DFT results

| compound | space group | system | measured | method | remark | result |
|---|---|---|---|---|---|---|
| (11-20) ZnHg2Te3 surface | P3m1 | 6.7-Å-thick slab | - | DFT-HSE06 | - | calculated energy gap 1.70 eV |
| Zn3CdSe2Te2 | Amm2 | - | - | r2SCAN+SOC | - | calculated widest gap in the density of states around EF 0.965 eV; calculated ε(lowest unoccupied) − ε(highest occupied) 0.965 eV |
| Zr3NbRu | R3m | - | - | DFT-r2SCAN | - | average volume per atom 19.6 A^3/atom |
| (10-10) indium surface | P6_3/m | 10.1-Å-thick slab | In (I4/mmm): mean surface energy = 0.63 J/m² (generally measured just below the melting point) | BLYP | doubtful: it includes the strain energy of another functional's geometry | surface energy σ 0.10 J m-2 |
| RbPS3 | Immm | neutral V_P defect, 40-atom supercell, referenced to the pure elements | - | r2SCAN+D3(BJ)-ATM | doubtful: it includes the strain energy of another functional's geometry | defect formation enthalpy ΔHf 2.26 eV |
| MnRbFrF6 | F-43m | - | - | r2SCAN+rVV10 | - | highest spin magnetic moment among all atomic sites 2.566 μB |
| (311) simple cubic polonium surface | - | 6.0-Å-thick slab | - | DFT (LDA) | - | DOS near EF (about ±0.2 eV) 0.309 states/eV per atom |
| ordered Hf2.5Ti0.5Si2 | P4/m | - | - | PBEsol+DMFT | - | largest persistent d-electron local moment in the paramagnet 0.338 μB; largest instantaneous d-shell moment m_inst 1.640 μB; mass enhancement factor 1.095 |